Simulation summary

| compound | space group | method | energy at which direct absorption first reaches 1 per micrometre [eV] | calculated onset energy in excess of the band gap Eg [eV] | energy at which direct absorption first reaches 10 per micrometre [eV] | direct-transition absorption coefficient α(589 nm) [per μm] | ideal PCE at 0.5 μm absorber thickness (direct transitions only) [%] |
|---|---|---|---|---|---|---|---|
| C12H15BrN2O2 | P21/m | r²SCAN+rVV10 shifted to the HSE06 gap | 4.18 | 0.00 | 4.19 | 0.00 | 0.0 |